Crystal & System & Functional & Distance between the W-W neighbours that the load stretches most (at 0% strain) [Å] & Largest void radius at 0% strain (measured to the nearest nucleus) [Å] \\
\hline
Σ7 (321)[-111] symmetric tilt grain boundary in bcc W & pulled along its normal at 0 K with the lateral lattice held, 60-site bicrystal 5.5 Å across at its narrowest with boundaries 13 Å apart, 520 eV cutoff, strain counted from the clean bicrystal's length & DFT-r2SCAN & 2.84 & 2.1 \\